First-principles data

We ran HSE06 ΔSCF on r2SCAN+rVV10 geometries on a surface Zr atom (bonded to 6 O, and to O of the adsorbate; 1.4 Å below the adsorbate-free surface's top heavy atom; one of 3 alike) beside intact adsorbed dicobalt hexacarbonyl tert-butylacetylene on clean (1̄11)-oriented monoclinic ZrO₂ surface (areal coverage of 0.75 per square nanometer) (remark: its lab check passed, but had no case like this; its calibration, in a metal, may not carry over; at best metastable, as a reacted form is lower; less sure, as electrons probably drifted into a level that the hole pulls down; less sure for a transition metal in a compound) and found that its Zr 3d5/2 core-level binding energy (CLBE, from the surface's pre-adsorption vacuum level, aligned to one measured peak) is 186.83 eV.